DFT results

With HSE, we obtain for B on Ga's site next to Sc on Ga's site in wurtzite GaN [P63mc] (charge +1, spin 1/2, about Cs symmetry, nucleus: Ga with 4 N at 1.94 to 1.95 Å, 3.49 Å from the atom with the most spin) a quadrupole coupling eQVzz/h of ⁶⁹Ga of 1.97 MHz, a field-gradient asymmetry η of 0.51, a net spin on the atom (in its Voronoi cell) of -0.002 electrons, a net s spin on the atom (in its PAW sphere) of -0.001 electrons and a net p spin on the atom (in its PAW sphere) of -0.001 electrons.
With HSE, we obtain for the Be_Ga–Al_Ga complex in beta-Ga2O3 [C2/m] (charge 0, spin 1/2, on the Ga site with 4 O at a mean 1.84 Å and the Ga site with 6 O at a mean 2.00 Å, about C1 symmetry, nucleus: Ga with 6 O at 1.94 to 2.09 Å, 4.2 Å from the atom with the most spin) a quadrupole coupling eQVzz/h of ⁶⁹Ga of 9.56 MHz, a field-gradient asymmetry η of 0.35 and a net spin on the atom (in its Voronoi cell) of 0.000 electrons.